Computed values

* Rb2CeAu2Se4 in C2/m: r2SCAN+rVV10 hole mass along the b-axis 0.38 m_e, hole band mass in a direction inclined at 3° to [100] 7.3 m_e, effective mass of holes at 3° to the ab-plane normal 41 m_e
* Sr2PtCu in P21/m: r²SCAN C46 0.0 GPa